{"formula": "SiO2 (amorphous, dried, strained and exposed Si sites, 1.4 free OH/nm²)", "case": "band of the Si-O stretch of O bonded to Hf and Si (mixed with the Hf-O stretch of O bonded to Hf and Si; one mode per cell) at the reacting site after the step O-H* + HfCl4 → O-HfCl3* + HCl, 1.5 nm² cell", "xc": "PBEsol", "remark": "one small patch, and a learned potential made the glass; the product may have lower forms", "average length of the bonds undergoing the stretching vibration [angstrom]": 1.634}